## a-InGaZnO4 (low density, 5.53 g/cc), Ga atom (bonded to 5 O; 2.92 Å from the defect) at interstitial H (charge -1; as H on metal; nearest metals Zn at 1.7 Å, Ga at 1.8 Å, Zn at 2.2 Å, Ga at 2.9 Å and Ga at 3.1 Å)
LAK on r²SCAN geometries results
remark: such values missed their lab check; a learned potential made the glass; usually not the lowest form at this charge
nuclear quadrupole coupling constant C_Q of ⁷¹Ga: 23.9 MHz